compound  space group  case  functional  remark  result  expt.
Zr2TiSSe5  Cm  -  PBE+D3(BJ)  -  density of states within about 0.2 eV of the Fermi level 0.144 states/eV per atom  -
Ti2MoAl5  Pmm2  -  revTPSS  -  density of states within about 0.2 eV of the Fermi level 0.580 states/eV per atom  -
ZrMoPBr  Pmm2  -  PBE+D3(BJ)  -  density of states within about 0.2 eV of the Fermi level 0.492 states/eV per atom; mean Fermi velocity 2.292 10⁵ m/s  -
AgIn  Pm  -  DFT (PBEsol)  doubtful: this method may have relaxed the cell to another structure than the given one  density of states within about 0.2 eV of the Fermi level 0.294 states/eV per atom  -
Ru  Fm-3m  -  SCAN  -  density of states within about 0.2 eV of the Fermi level 1.005 states/eV per atom; mean Fermi velocity 7.141 10⁵ m/s  -
CoNi2Si6  Immm  (001) biaxial strain, ε = -0.5%  r2SCAN meta-GGA  -  density of states within about 0.2 eV of the Fermi level 0.118 states/eV per atom  -
GeSiAs2Cl2  Pmm2  -  DFT-LDA  doubtful  density of states within about 0.2 eV of the Fermi level 0.443 states/eV per atom  -
Hf3Nb3C4  P3m1  -  MS2  -  density of states within about 0.2 eV of the Fermi level 0.463 states/eV per atom  -
GeSn5  P3m1  uniaxial strain ∥ [0001]: -4.5%  DFT (PBEsol)  -  density of states within about 0.2 eV of the Fermi level 0.106 states/eV per atom; energy relative to the unstrained cell 15.49 meV/atom; uniaxial stress, positive in tension -3.117 GPa  -
Pt2Ni2SiGe3  Pm  (010) biaxial strain, ε_∥ = +3%, ε_⊥ = 0  r2SCAN meta-GGA  -  density of states within about 0.2 eV of the Fermi level 0.323 states/eV per atom; energy relative to the unstrained cell 26.14 meV/atom; mean in-plane stress, positive in tension 8.862 GPa  -
Ru2CuNi  Pmmm  (001) biaxial strain, ε = -1.5%  PW91  -  density of states within about 0.2 eV of the Fermi level 1.122 states/eV per atom; mean Fermi velocity 3.394 10⁵ m/s  -
MoRe6Co  P-6m2  (11-20) biaxial strain, ε_∥ = +3%, ε_⊥ = 0  DFT (PBE)  doubtful: the average over energy may be far from the value at the Fermi level itself, and can even change the other way  density of states within about 0.2 eV of the Fermi level 0.927 states/eV per atom  -
InAlNSb  P3m1  -  r2SCAN meta-GGA  -  density of states within about 0.2 eV of the Fermi level 0.189 states/eV per atom  -
Ru9Rh  P-6m2  (0001) biaxial strain, ε = -2%  LAK  -  density of states within about 0.2 eV of the Fermi level 0.789 states/eV per atom  -
HfNb2CN2  P3m1  +2.25% shear, axes [1-100] and [0001]  DFT (PBEsol)  -  density of states within about 0.2 eV of the Fermi level 0.393 states/eV per atom; energy relative to the unstrained cell 4.088 meV/atom; shear stress 5.151 GPa  -
vanadium(IV) selenide  -  isolated sheet, uniaxial ε = +1% along the shortest lattice translation  DFT (PBE)  not the ground state; doubtful  density of states within about 0.2 eV of the Fermi level 0.474 states/eV per atom; spin polarisation near the Fermi level -13.22 %; largest spin moment on one atom 0.774 μB  -
Hf2CN  R-3m  +1% biaxial strain in the (0001) plane  DFT (PBE)  -  density of states within about 0.2 eV of the Fermi level 0.216 states/eV per atom; mean Fermi velocity 9.157 10⁵ m/s  -
NaLiO4  P2/m  -  DFT (PBEsol)  doubtful: the average over energy may be far from the value at the Fermi level itself, and can even change the other way  density of states within about 0.2 eV of the Fermi level 0.905 states/eV per atom  -
NiFe  Pm-3m  with the lattice vectors of NiZn  PW91  -  density of states within about 0.2 eV of the Fermi level 1.563 states/eV per atom; mean Fermi velocity 2.727 10⁵ m/s; spin polarisation near the Fermi level -77.99 %; largest spin moment on one atom 2.801 μB  unstrained Fe0.5Ni0.5 (alloy, Fm-3m): ordered moment = 2.54 μB (single crystal, for Fe, 300 K, disordered, neutron scattering)
RbSr3AsSe2  P4/mmm  -3% biaxial strain in the (001) plane, other dimensions held  AM05  -  density of states within about 0.2 eV of the Fermi level 0.234 states/eV per atom; energy relative to the unstrained cell 16.49 meV/atom; mean in-plane stress, positive in tension -2.573 GPa  -
ordered Sn0.125Ge0.625Si0.25  R3m  (0001) biaxial strain, ε = +0.75%  r2SCAN meta-GGA  -  density of states within about 0.2 eV of the Fermi level 0.025 states/eV per atom  -
B2 AlRh  -  with the lattice vectors of FeRh  DFT-LDA  doubtful  density of states within about 0.2 eV of the Fermi level 0.287 states/eV per atom  -
VTiSi  F-43m  -  PW91  -  density of states within about 0.2 eV of the Fermi level 0.983 states/eV per atom; mean Fermi velocity 3.498 10⁵ m/s; spin polarisation near the Fermi level -21.41 %; largest spin moment on one atom 2.665 μB  -
Y3TiN4  Pm-3m  -  SCAN  -  density of states within about 0.2 eV of the Fermi level 0.214 states/eV per atom  -
SiC3  Pmm2  -  PBE+D3  -  density of states within about 0.2 eV of the Fermi level 0.054 states/eV per atom  -
NbWCN  Pmm2  +6.75% shear strain between [010] and [001]  PW91  -  density of states within about 0.2 eV of the Fermi level 0.110 states/eV per atom  -
MoFe6Co  P-6m2  -  DFT (PBEsol)  -  density of states within about 0.2 eV of the Fermi level 1.175 states/eV per atom  -
HfZrC2  R-3m  +1% biaxial strain in the (0001) plane  DFT (PBE)  -  density of states within about 0.2 eV of the Fermi level 0.144 states/eV per atom; energy relative to the unstrained cell 4.047 meV/atom; mean in-plane stress, positive in tension 5.024 GPa  -
CoNiAl2  P2_1  P = 6 GPa  DFT-LDA  -  density of states within about 0.2 eV of the Fermi level 0.745 states/eV per atom  -
GaGe2SbTe5  P3m1  -  r2SCAN+rVV10  -  density of states within about 0.2 eV of the Fermi level 0.252 states/eV per atom  -
Pb2ZrFeO6  Fm-3m  -  r2SCAN meta-GGA  -  density of states within about 0.2 eV of the Fermi level 0.386 states/eV per atom; spin polarisation near the Fermi level -99.99 %; largest spin moment on one atom 1.704 μB  -
Tl3Mg  P63/mmc  -1.5% uniaxial strain along [11-20]  WC  doubtful  density of states within about 0.2 eV of the Fermi level 0.452 states/eV per atom  -